Computed values

r2SCAN+D3(BJ)+SOC run on Ta3B4 in Immm, Bi substituting for Ta (7-fold site), 1 in 15 finished: near-Fermi-level density of states (DOS, window half-width ≈ 0.4 eV) = 0.269 states/eV per atom
r2SCAN+D3(BJ)-ATM run on Hf3TiBi4 in Pmmn, neutral Hf vacancy (next to 5 Bi, 3 Hf and 1 Ti), 32-atom cell finished: near-Fermi-level density of states (DOS, window half-width ≈ 0.4 eV) = 0.709 states/eV per atom